Crystal, Case, Theory, Remark, Zinc-67 quadrupolar coupling C_Q [MHz]
amorphous Ga-Zn oxide (Ga:Zn = 1:5), "Zn atom (bonded to 4 O; 3.36 Å from the defect) at an O vacancy (charge 0; the missing O was bonded to 1 Ga and 2 Zn; nearest metals Ga at 1.6 Å, Zn at 1.6 Å, Zn at 1.7 Å, Zn at 3.2 Å and Ga at 3.3 Å)", HSE06 on r²SCAN geometries, such values missed their lab check; a learned potential made the glass, -31.0